Calculated properties

When AuNbTa2 (Ama2) is calculated with r2SCAN meta-GGA, the cell volume per atom is 17.7 Å³/atom.

When RhRu3La2 (R-3m) is calculated with DFT (PBEsol), the cell volume per atom is 18.3 Å³/atom.